DFT results

When Ba2PbWO6 (R-3, No. 148) is calculated with HSEsol, the calculated energy band gap is 2.91 eV. When LiYBr2 (P63/mmc, No. 194) is calculated with HSEsol, the calculated energy band gap is 0.32 eV. When β-KBiP2Se6 is calculated with PBE, the calculated energy band gap is 1.80 eV. When LaFeH7 (R3m) is calculated with HSE06, the calculated energy band gap is 3.37 eV.